First-principles data

* a-InGaZnO₄ at a low density of 4.75 g/cm³, O atom (neighbours In at 2.09 Å (which has 5 O), In at 2.14 Å (5 O), In at 2.22 Å (5 O), In at 2.32 Å (5 O); 2.66 Å from the defect) at an O vacancy (charge +2; the missing O was bonded to 3 In; nearest metals In at 2.3 Å, In at 2.5 Å, In at 2.7 Å, Ga at 3.2 Å and Ga at 3.6 Å): HSE06 on r²SCAN geometries (remark: such values missed their lab check; a learned potential made the glass) quadrupole coupling C_Q of ¹⁷O -3.26 MHz, field-gradient asymmetry η 0.59